{"formula": "triclinic V₃O₂F₆", "sg": "P1̄", "xc": "r2SCAN+U", "average Bader volume of V [Å^3]": 7.7, "average Bader volume of O [Å^3]": 13.8, "average Bader volume of F [Å^3]": 13.3}